Computed values

aqueous Si(SiH₃)₃–F + H₃O⁺ acid hydrolysis reaction (Si–F cleavage, cluster model of Si following a halogen etch), 6 further explicit waters, etchant at 1 mol/L, direct path with no adduct by ωB97M-V/SMD//B3LYP-D4 (remark: this method missed its lab check; probably too high, as the hydronium must stay beside the bond) -> Gibbs energy change ΔG for forming the prereaction complex from the separated reactants at 25 °C 31.6 kJ/mol, Gibbs energy of activation Δ‡G with respect to the separate reactants (Si-O forms as Si-F breaks, transfer of 2 H, T = 25 °C) 58.1 kJ/mol, Gibbs free energy change from the separated reactants to the product complex at 25 °C 47.5 kJ/mol
aqueous cleavage of the Ge-Ge bond of Ge(OGeH₃)₂(GeH₃)-GeH₃ (a cluster model of germanium under its native oxide) by OH⁻, 3 further explicit waters, etchant at 1 mol/L, associative path by ωB97M-V/SMD//B3LYP-D4 (remark: this method missed its lab check) -> Gibbs energy change ΔG for forming the prereaction complex from the separated reactants at 25 °C 31.0 kJ/mol, activation free energy from the separated reactants to the first transition state (Ge–O bond formation) at 25 °C 38.0 kJ/mol, G(first intermediate, adduct) − G(separated reactants) at 25 °C 25.4 kJ/mol, relative Gibbs energy of TS2 (Ge-Ge cleavage, 25 °C, separated reactants = 0) 53.1 kJ/mol, relative free energy of the bond-cleaved second intermediate bearing a new group on its center (25 °C, sum of isolated reactants set to zero) 44.5 kJ/mol, relative Gibbs energy of the third transition state (hydrogen transfer, 25 °C, separated reactants = 0) 71.8 kJ/mol
Si–Si bond-breaking reaction of F⁻ with Si(OH)₃-Si(SiH₃)₂GeH₃, a cluster model for SiGe, in water, 3 further explicit waters, etchant at 1 mol/L, associative path by LC-ωPBE-D3(BJ)/SMD//B3LYP-D4 (remark: this method missed its lab check) -> Gibbs energy change ΔG for forming the prereaction complex from the separated reactants at 25 °C 17.1 kJ/mol, activation free energy from the separated reactants to the first transition state (Si–F bond formation) at 25 °C 46.0 kJ/mol, G(first intermediate, adduct) − G(separated reactants) at 25 °C 30.8 kJ/mol, relative Gibbs energy of TS2 (Si-Si cleavage, 25 °C, separated reactants = 0) 52.2 kJ/mol, relative free energy of the bond-cleaved second intermediate bearing a new group on its center (25 °C, sum of isolated reactants set to zero) 19.2 kJ/mol, relative Gibbs energy of the third transition state (hydrogen transfer, 25 °C, separated reactants = 0) 29.8 kJ/mol
aqueous cleavage of the Si-C bond of Si(OH)2-CH2 in the ring Si(OH)2CH2(SiH2CH2)2 (a cluster model of SiC or SiCO) by HF, 3 further explicit waters, etchant at 1 mol/L, associative path by ωB97M-V/C-PCM//B3LYP-D4 (remark: this method missed its lab check) -> Gibbs energy change ΔG for forming the prereaction complex from the separated reactants at 25 °C 21.1 kJ/mol, first transition-state Gibbs energy referenced to infinitely separated reactants (silicon–fluorine bond formation and 2 hydrogen transfers, 25 °C) 103.5 kJ/mol, ΔG(separated reactants → intermediate adduct) at 25 °C 79.9 kJ/mol, ΔG‡ of TS2 for Si–C cleavage with 2 H transfers at 25 °C, measured from the separated reactants 174.5 kJ/mol, Gibbs free energy change from the separated reactants to the product complex at 25 °C -84.4 kJ/mol